Calculated properties

[r2SCAN+rVV10] bare (001) surface of C54-TiSi2, surface Ti atom (bonded to 8 Si, and to F of the adsorbate; level with the adsorbate-free surface's top heavy atom) beside intact adsorbed HF, θ = 0.64 nm⁻² (remark: the thin slab distorts; the surface is metastable, as it has a lower form): d_min(Ti–Si) = 2.55 Å, length of the longest titanium–silicon bond = 2.89 Å, Ti–F bond length to the adsorbate = 2.20 Å